Simulation summary

When gaseous SnCl2(OH)⁻ (singlet, anion of: dichloro(hydroxo)tin) is calculated with ωB97X-D3(BJ), the net Hirshfeld charge on the Sn atom is 0.18 e, the Hirshfeld charge per Cl atom is -0.42 e and the hydroxo ligand Hirshfeld charge q(OH) is -0.34 e.
We ran ωB97X-D3(BJ) on gaseous SnBr2 (name: tin dibromide) and found that its net Hirshfeld charge on the Sn atom is 0.43 e and its Hirshfeld charge per Br atom is -0.21 e.